DFT results

Calculations on the V_Sr× defect in K2NiF4-type Sr2FeO4 (strontium chemical potential at its upper limit) with r²SCAN+U yield an E_f (unrelaxed) of 9.00 eV and a Δμ_tot of -2 Bohr magnetons.

Calculations on the V_Mn× defect in Mn3GeC (I4/mcm) (under Mn-rich growth conditions, 4a site at x = 0, y = 0, z = 0.25) with DFT-r2SCAN yield an E_f (unrelaxed) of 1.77 eV and a Δμ_tot of 3.8 Bohr magnetons.

Calculations on a neutral Ca vacancy in rock-salt CaO (Fm-3m) (Ca-rich) with DFT-r2SCAN yield an E_f (unrelaxed) of 10.53 eV.

Calculations on the V_In× defect in indium monoxide (I4/mmm) (indium chemical potential at its upper limit) with DFT-r2SCAN yield an E_f (unrelaxed) of 6.89 eV and a Δμ_tot of 1 Bohr magnetons.

Calculations on the V_Co× defect in dicobalt carbide (Pnnm) (cobalt chemical potential at its upper limit) with DFT-r2SCAN yield an E_f (unrelaxed) of 1.39 eV and a Δμ_tot of 0.2 Bohr magnetons.

With DFT-r2SCAN, we obtain for the V_O× defect in Ba4Ir3O10 (P21/c) (in the oxygen-rich limit, 4e position at fractional coordinates 0.47, 0.15, 0.73) an E_f (unrelaxed) of 3.67 eV and a Δμ_tot of 0.0 Bohr magnetons.

Calculations on a neutral Pt vacancy in SrPtIn2 (Cmcm) (Pt-rich) with DFT-r2SCAN yield an E_f (unrelaxed) of 2.26 eV and a Δμ_tot of 0.0 Bohr magnetons.

Calculations on a neutral Ni vacancy in Ni2Ga (P63/mmc) (site 2c at 1/3 2/3 0.25, Ni-rich) with DFT-r2SCAN (remark: Another defect let the crystal relax to a form that is 6 meV per atom lower, so the crystal may be unstable, though in a metal so small a gain may come from the sampling of k-points) yield an E_f (unrelaxed) of 0.50 eV and a Δμ_tot of 0.0 Bohr magnetons.

With DFT-r2SCAN, we obtain for the V_Cd× defect in chalcopyrite cadmium germanium phosphide (I-42d) (cadmium chemical potential at its upper limit) an E_f (unrelaxed) of 3.33 eV.

Calculations on the V_Cr× defect in AgCr2S4 (Fd-3m) (chromium chemical potential at its upper limit) with DFT-r2SCAN yield an E_f (unrelaxed) of 5.40 eV and a Δμ_tot of -5.8 Bohr magnetons.

Calculations on a neutral Ag vacancy in Ag3SnP7 (P21/m) (site 2e at 0.07 0.25 0.33, Ag-rich) with DFT-r2SCAN yield an E_f (unrelaxed) of 1.15 eV.

With DFT-r2SCAN, we obtain for the V_Ca× defect in Ca2CdP2 (Cmc21) (under Ca-rich growth conditions, 4a site at x = 0, y = 0.2, z = 0.35) an E_f (unrelaxed) of 5.14 eV and a Δμ_tot of 0.0 Bohr magnetons.

With DFT-r2SCAN, we obtain for the V_O× defect in Ba5Ta2O9(O2) (C2/c) (8f position, fractional coordinates 0.11, 0.46, 0.5, oxygen-rich environment) an E_f (unrelaxed) of 1.37 eV and a Δμ_tot of 0.0 Bohr magnetons.

With DFT-r2SCAN, we obtain for the V_Mg× defect in güggenite (Cu2MgO3) (magnesium chemical potential at its upper limit) an E_f (unrelaxed) of 8.14 eV and a Δμ_tot of 0.0 Bohr magnetons.

With DFT-r2SCAN, we obtain for the V_O× defect in calcium scandium silicate (Ia-3d) (oxygen chemical potential at its upper limit) an E_f (unrelaxed) of 6.71 eV and a Δμ_tot of 0.0 Bohr magnetons.

With r²SCAN+rVV10, we obtain for the V_Sn× defect in tin telluride (Pnma) (tin chemical potential at its upper limit) an E_f (unrelaxed) of 1.27 eV and a Δμ_tot of 0.0 Bohr magnetons.